Formula; Symmetry; Case; Functional; Remark; Result; measured
AlGa2N3; P3m1, no. 156; nitrogen-site sulfur (next to 3 Al and 1 Ga), 1 out of 12; MACE-MPA-0 (machine-learned potential); -; substitution energy 1.94 eV; -
ordered In0.5Ga0.5P3O9; P1, no. 1; -; PBE; -; mean distance from Ga to its 6 nearest neighbours 1.984 Å; -
MnP-type PdSi (100); Pnma, no. 62; slab thickness = 11.1 Å; PBEsol; -; "mean distance to the nearest neighbour 2.406 Å; distance between the film's outermost nuclei 10.03 Å; shortest distance between two atoms 2.360 Å"; -
ordered CuIn0.5Al0.5O2 (10-10); P-3m1, no. 164; slab thickness = 5.4 Å; PBE+U+D3(BJ); -; ionization potential 5.27 eV; -
Ti2HfCN2; Imm2; (010) surface, 8.7 Å film; r2SCAN; -; surface energy 1.59 J/m2; -
1T-TaSe2; P-3m1; sheet, 2 layers; r2SCAN; -; density of states within about 0.2 eV of the Fermi level 0.507 states/eV per atom; -
ordered Zr0.25Ti0.75N; Pm-3m, no. 221; zirconium-site molybdenum, 1 out of 4; LAK; doubtful: it includes the strain energy of another functional's geometry; substitution energy 2.70 eV; -
Sb2OTe2; C2/m, no. 12; atomically thin sheet, 2 monolayers; PBE+D3(BJ); -; "mean distance to the nearest neighbour 2.509 Å; height between the outermost atoms 9.968 Å; mean spacing of the layers 5.717 Å"; -
Sc2YLaO6 (010); Cm, no. 8; slab thickness = 3.5 Å; HSE06; -; electron affinity 1.91 eV; -
MoTe2; -; atomically thin sheet; r2SCAN; -; electron affinity 3.93 eV; -
Hg2Sb2Te5; P-3m1, no. 164; -; PBE+D3(BJ); -; density of states within about 0.4 eV of the Fermi level 0.326 states/eV per atom; -
Si3C5; Cm, no. 8; atomically thin sheet, 1-layer slab; HSE06@PBE; -; calculated smallest direct gap 2.134 eV; -
WTiO5; Pmn21, no. 31; -; HSE03; -; calculated band gap 2.21 eV; -
η2-CuAl; -; -; PBEsol; -; shortest distance between two atoms 2.378 Å; -
ordered W0.5Mo0.5Te2; Pmma, no. 51; atomically thin sheet, 2 monolayers; PBEsol; -; electron affinity 3.77 eV; -
HfZrSn2S4Se4; C2/m; -; r²SCAN+D3(BJ); -; "lattice constant a 12.18 Å; lattice constant b 7.432 Å; lattice constant c 8.758 Å; β of the conventional cell 132.4 °"; -
IrTe2; C2/m; -; r2SCAN; -; density of states within about 0.2 eV of the Fermi level 0.195 states/eV per atom; -
NiPtGeSi; Pmn21, no. 31; platinum-site gallium, 1 out of 8; RPBE; -; density of states within about 0.4 eV of the Fermi level 0.320 states/eV per atom; -
Ca3S2Se; P-6m2; (11-20) surface, 4.0 Å film; r²SCAN+rVV10; -; ionization potential 5.49 eV; -
GeSe2; -; neutral germanium monovacancy in a sheet, simulation box of 36 atoms; PBE+D3(BJ); -; ionization potential 5.14 eV; -
Al3BAs4; R3m; (11-20) surface, 5.8 Å film; PET-OMAD-S (machine-learned potential); -; surface energy 0.61 J/m2; -
TiMoS4; P-6m2; -; rev-vdW-DF2; -; "lattice constant a 3.239 Å; lattice constant c 12.11 Å"; -
In2Ni3Sb2; Cm, no. 8; -; PBE; -; density of states within about 0.4 eV of the Fermi level 0.475 states/eV per atom; -
IrNbSi (001); Pnma, no. 62; slab thickness = 7.3 Å; PBEsol; -; "mean distance to the nearest neighbour 2.465 Å; distance between the film's outermost nuclei 5.709 Å; shortest distance between two atoms 2.356 Å"; -
GaInS3; R32, no. 155; -; PET-OMAD-S (machine-learned potential); -; "elastic constant C44 20.43 GPa; Poisson's ratio (Hill average) 0.351; longitudinal speed of sound in a polycrystal 5.083 km/s; transverse speed of sound in a polycrystal 2.438 km/s; elastic Debye temperature 300.9 K"; -
CoLaSi (100); P4/nmm, no. 129; slab thickness = 8.0 Å; PBEsol; -; "mean distance to the nearest neighbour 2.437 Å; distance between the film's outermost nuclei 6.333 Å; shortest distance between two atoms 2.249 Å"; -
Al5CuNiPt2; P3m1, no. 156; -; PBEsol; -; calculated band gap 0.00 eV; -
IrRuSi2; -; (110)-oriented film, ≈15 Å thick, Ru → Co substitution at the outermost Ru sites; r2SCAN; -; density of states within about 0.2 eV of the Fermi level 0.452 states/eV per atom; -
HfVS4; P2/m; sheet, 2 layers; LDA (VWN); -; "density of states within about 0.2 eV of the Fermi level 0.555 states/eV per atom; spin polarisation near the Fermi level 63.44 %; largest spin moment on one atom 0.829 μB"; -
Pd4S (100); P-421c, no. 114; slab thickness = 5.1 Å; SevenNet-l3i5 (machine-learned potential); -; surface energy 0.69 J/m2; -
beta-CaB2H8; P42/m, no. 84; -; PBEsol; -; "lattice constant a 6.561 Å; lattice constant c 4.311 Å"; a = 6.947, c = 4.366 Å (β)
WNbS2Te2; -; atomically thin sheet; rSCAN; doubtful; work function 4.97 eV; -